Calculated properties

PBE+D3(BJ) run on ordered Ta₀.₅Nb₀.₅Te₂ (space group P6̄m2), neutral vacant Ta site (VTa), 24-atom supercell, elemental reference states finished: formation energy = 2.14 eV
DFT (LDA) run on SrAg₂Sn₂ (space group I4/mmm), neutral Sr antisite on the Sn site (SrSn), 25-atom supercell, elemental reference states finished: formation energy = 0.92 eV
RPBE run on InGaN2 (space group Pmc21), neutral Ga vacancy, 32-atom cell, from the pure elements (remark: doubtful: it includes the strain energy of another functional's geometry) finished: formation energy = 6.93 eV
DFT-PBE run on Al₃N₂P (space group Imm2), neutral vacant N site (VN), 30-atom supercell, elemental reference states finished: formation energy = 4.49 eV
DFT-r2SCAN run on GaAl2InO6 (space group R3), neutral Ga-on-Al antisite (site 2 of 2), 40-atom cell, from the pure elements finished: formation energy = 3.06 eV
DFT-PBE run on löllingite-type RuAs₂, neutral vacant As site (VAs), Ru-rich limit, 24-atom supercell (remark: doubtful: it includes the strain energy of another functional's geometry) finished: formation energy = 2.57 eV
MACE-MPA-0 (machine-learned potential) run on WMoS2Te2 (space group P-6m2), neutral S-on-W antisite, 24-atom cell, from the pure elements (remark: doubtful: it includes the strain energy of another functional's geometry) finished: formation energy = 3.97 eV
PET-OMat-S (machine-learned potential) run on NbW2MoS8 (space group P-6m2), neutral Nb interstitial, 36-atom cell, from the pure elements (remark: doubtful: it includes the strain energy of another functional's geometry) finished: formation energy = 1.35 eV
WC run on InGa₂Al₃N₆ (space group Cm), neutral interstitial O atom (Oᵢ), 36-atom supercell, elemental reference states (remark: doubtful: it includes the strain energy of another functional's geometry) finished: formation energy = 1.20 eV
PET-MAD-S 1.6 (machine-learned potential) run on orthorhombic PdSe2 (space group Pbca), neutral Li interstitial, 24-atom cell, Se-rich (remark: doubtful: it includes the strain energy of another functional's geometry) finished: formation energy = -0.51 eV
DFT-PBEsol run on ZrCo2 (space group Fd-3m), neutral Co-on-Zr antisite, 24-atom cell, Zr-rich (remark: doubtful) finished: formation energy = 1.85 eV
MACE-MPA-0+D3(BJ) (machine-learned potential) run on GeSi2O6 (space group C2), neutral Ge vacancy, 36-atom cell, from the pure elements finished: formation energy = 12.64 eV
DFT (LDA) run on ordered Hf₀.₂₅Ti₀.₅Zr₀.₂₅S₂ (space group P2/m), neutral vacant S site (VS) (next to 2 Hf and 1 Ti), 24-atom supercell, elemental reference states (remark: doubtful: it includes the strain energy of another functional's geometry) finished: formation energy = 3.52 eV
LAK run on Ti₂HfCN₂ (space group Imm2), neutral Ti antisite on the Hf site (TiHf), 30-atom supercell, elemental reference states (remark: doubtful: it includes the strain energy of another functional's geometry) finished: formation energy = -0.04 eV
BLYP+D3 run on ordered In₀.₇₅Ga₀.₂₅Te₀.₅Se₀.₅ (space group P3m1), neutral In antisite on the Te site (InTe) (next to 3 In), 32-atom supercell, elemental reference states (remark: doubtful: it includes the strain energy of another functional's geometry) finished: formation energy = 1.28 eV
DFT-PBEsol run on Mg₂SnS₃ (space group Immm), neutral vacant S site (VS) (site 1 of 2), 30-atom supercell, elemental reference states finished: formation energy = 2.92 eV
DFT-PBEsol run on ordered Cd₀.₈₇₅Hg₀.₁₂₅Se₀.₇₅Te₀.₂₅ (space group Amm2), neutral Te antisite on the Cd site (TeCd) (site 4 of 4), 32-atom supercell, elemental reference states finished: formation energy = 2.45 eV
MACE-MPA-0 (machine-learned potential) run on ordered Ga₀.₅Al₀.₅P (space group P4̄m2), neutral Al antisite on the Ga site (AlGa), 32-atom supercell, elemental reference states finished: formation energy = -0.40 eV
SevenNet-0+D3(BJ) (machine-learned potential) run on ordered Sn₀.₈₇₅Si₀.₁₂₅ (space group P4̄3m), neutral vacant Si site (VSi), Sn-rich limit, 32-atom supercell finished: formation energy = 0.48 eV
MACE-MPA-0 (machine-learned potential) run on spinel Y₂ZnS₄, neutral vacant S site (VS), 28-atom supercell, elemental reference states finished: formation energy = 3.87 eV
DFT (LDA) run on Nb₄C₂PS (space group P6̄m2), neutral vacant C site (VC), +2.4% biaxial (0001) strain, 32-atom supercell, elemental reference states (remark: doubtful: it includes the strain energy of another functional's geometry) finished: formation energy = 1.74 eV
DFT-PBE run on ordered Ga₁.₅Al₀.₅O₃ (space group R3), neutral vacant Al site (VAl), 40-atom supercell, elemental reference states (remark: doubtful: it includes the strain energy of another functional's geometry) finished: formation energy = 12.18 eV
PW91 run on ordered Ga₀.₇₅Al₀.₂₅As (space group P1), neutral vacant Al site (VAl), biaxially strained by +1% in the (001) plane ({311} in cubic notation), cell of 32 atoms, elemental reference states (remark: doubtful: it includes the strain energy of another functional's geometry) finished: formation energy = 3.40 eV
PBE+D3 run on ordered Mg₀.₇₅Zn₀.₂₅F₂ (space group Immm), neutral vacant F site (VF) (site 2 of 3), 36-atom supercell, elemental reference states (remark: doubtful: it includes the strain energy of another functional's geometry) finished: formation energy = 6.03 eV